First-principles data

Within HSE06-D3(BJ) on r2SCAN+rVV10 geometries, a bilayer of MoSSe (S-Mo-Se from the bottom) in AbA AcA stacking (sites lettered from the bottom, anions in capitals) (remark: not checked against measurements; sensitive to the layer spacing, which this method didn't relax) is found to have a relative stacking energy (AbA BaB set to zero) of 122.34 meV per unit cell.